At the PBEsol+U level, Ti(Ta) in orthorhombic Ta₂O₅ (space group Pbam, no. 55) (1/8 substitution) (remark: doubtful) shows a net spin moment of the cell of 0.114 μB and a largest spin moment on one atom of 0.022 μB.

At the PBEsol level, a neutral B vacancy (site 2 of 4) in WCrB8 (space group C2/m) (30-atom cell) shows a mean outward shift of the defect site's first shell of neighbours of -0.042 Å and a largest shift of a host atom of 0.086 Å.